Computed values

According to DFT-LDA, Ag3 Au4 (I4/mmm) (remark: doubtful: it includes the strain energy of another functional's geometry) has an E_f of -0.01 eV/atom.
At the hybrid DFT (HSE06) level, Ir1 Ni1 Si2 (Pmc2₁) shows a calculated VBM–CBM gap of 0.00 eV.
According to DFT (r2SCAN), Ga3PAs2 (I-4m2) (+2.4% biaxial strain in the (001) plane) has a lattice parameter along the a axis of 4.052 Å, a length of lattice vector c of 16.41 Å, a density of 4.807 g cm⁻³, a ⟨dNN⟩ of 2.436 Å, a shortest Ga–neighbor distance in the first coordination shell of 2.409 Å and a longest Ga bond length in the first coordination shell of 2.463 Å.
At the hybrid DFT (HSE06) level, Ni5 Sb1 Te2 (I4/mmm) (at 8 GPa) shows a calculated VBM–CBM gap of 0.00 eV.
According to DFT (r2SCAN), C3 Ge5 (P4̄m2) has a calculated VBM–CBM gap of 0.00 eV.
At the SevenNet-l3i5+D3(BJ) (machine-learned potential) level, Br1 Cs2 I3 Pb1 (Immm) (-0.8% biaxial strain in the (001) plane) shows an atomic volume of 50.0 Å³ per atom.
At the hybrid DFT (HSE06) level, BaAl2ZrO6 (P-3m1) shows a calculated lowest direct bandgap of 3.993 eV.
At the mTASK level, Br4 Cl2 Rb2 Ti1 (C2/m) (remark: doubtful) shows an electron effective mass m* of 4.88 mₑ.